Simulation summary

At the optB88-vdW//rev-vdW-DF2 level, the reaction Al(CH3CH(CH2)CH3)2(Me-amd)* → Al(CH3CH(CH2)CH3)2* + Me-amd* on Al/Cu-terminated η2-CuAl(001) (axes b < c < a) (Me-amd: N,N'-dimethylacetamidinate) (remark: this method puts whole depositions too far uphill) shows a reaction energy for separately adsorbed reactants and products of -0.15 eV.
According to optB88-vdW//rev-vdW-DF2, the step ZrI₄* + AlH₃* → AlH₃I* + ZrI₃* on ZrAl₃(110) (D0_23 structure, Al-terminated) (remark: this method puts whole depositions too far uphill) has a reaction energy for separately adsorbed reactants and products of 0.44 eV.